Simulation summary

| Crystal | System | Method | Remark | Result |
|---|---|---|---|---|
| non-crystalline WO₃ | reaction W-O + NH3 → W-NH2 + H-O of one molecule with one W-O bond, chosen W–O bond of 1.7 Å (attacked W: 5 O neighbours, leaving O: 1 W neighbours) | r²SCAN+rVV10 | a learned potential made the glass; its cells are open ones, with large voids | ΔZPE of the pre-reaction complex (vs. free molecule + bare glass) 0.14 eV |
| Si₃₂P₄O₇₄ supercell representing PSG with Si/P = 8 | reaction Si-O + CH3OH → Si-OCH3 + H-O of one molecule with one Si-O bond, one representative site, d(Si–O) = 1.61 Å, ∠Si–O–Si = 132°, attacked Si bound to 4 O, leaving O to 2 Si | r²SCAN+rVV10 | the glass is a bond-switching model | ΔZPE of the pre-reaction complex (vs. free molecule + bare glass) 0.05 eV; change in zero-point energy from the isolated gas molecule and empty glass to the transition state 0.00 eV; zero-point contribution to the energy of reaction (referenced to the isolated molecule and pristine glass) 0.06 eV |
| boron-doped amorphous silica (4 B per 15 Si, Si₃₀B₈O₇₂ supercell) | reaction Si-O + NH3 → Si-NH2 + H-O of one molecule with one Si-O bond, one representative site, d(Si–O) = 1.61 Å, ∠Si–O–Si = 144°, attacked Si bound to 4 O, leaving O to 2 Si | r²SCAN+rVV10 | the glass is a bond-switching model | ΔZPE of the pre-reaction complex (vs. free molecule + bare glass) 0.03 eV; change in zero-point energy from the isolated gas molecule and empty glass to the transition state 0.00 eV; zero-point contribution to the energy of reaction (referenced to the isolated molecule and pristine glass) 0.08 eV |
| non-crystalline LaAlO₃ | reaction La-O + H2 → La-H + H-O of one molecule with one La-O bond, at one typical 2.5 Å bond of the attacked LaO8 unit, leaving-group O attached to 1 Al and 3 La, its other bonds at 92°, 98° and 104° to this one | r²SCAN+rVV10 | a learned potential made the glass; other bonds change too; includes a lasting rearrangement of the glass | ΔZPE of the pre-reaction complex (vs. free molecule + bare glass) 0.18 eV; zero-point contribution to the energy of reaction (referenced to the isolated molecule and pristine glass) 0.18 eV |